First-principles data

1. 3C-carborundum, Er substituting for C: HSE06 shortest Er–Si separation, defect charge +4 2.46 angstrom, off-centre displacement of the Er atom at charge +4 1.01 angstrom, shortest Er–Si separation, defect charge +3 2.46 angstrom, off-centre displacement of the Er atom at charge +3 1.02 angstrom, shortest Er–Si separation, defect charge +2 2.45 angstrom, off-centre displacement of the Er atom at charge +2 0.97 angstrom